{"compound": "amorphous ternary oxide containing indium and zinc in a mole ratio of 5 to 1", "system": "In atom (bonded to 7 O; 3.62 Å from the defect) at interstitial H (charge +1; as a hydroxyl; nearest metals In at 2.7 Å, Zn at 2.7 Å, In at 2.8 Å, In at 2.9 Å and In at 3.2 Å)", "method": "LAK on r²SCAN geometries", "remark": "such values missed their lab check, which had only other elements; a learned potential made the glass; includes a lasting rearrangement of the glass; the sign means little, as η is near 1", "¹¹⁵In C_Q [MHz]": 160}
{"compound": "amorphous In-Zn oxide (In:Zn = 2:1)", "system": "In atom (bonded to 5 O; 3.82 Å from the defect) at an O vacancy holding two H (charge 0; as two H on metals; the missing O was bonded to 4 In; nearest metals In at 1.7 Å, In at 2.4 Å, In at 2.4 Å, In at 2.8 Å and Zn at 3.7 Å)", "method": "HSE06 on r²SCAN geometries", "remark": "such values missed their lab check, which had only other elements; a learned potential made the glass; includes a lasting rearrangement of the glass", "¹¹⁵In C_Q [MHz]": -207}